Simulation summary

SCAN0 gives BeCd2Se2Te (P3m1) a calculated band gap E_g of 2.79 eV.
hybrid DFT (HSE06) gives Mo3Te4 (R-3) (+2% uniaxial strain along [0001]) a calculated band gap E_g of 0.00 eV. Experimentally, unstrained Mo3Te4 (hR15, R-3) has a band gap of 0 eV (a metal, no gap).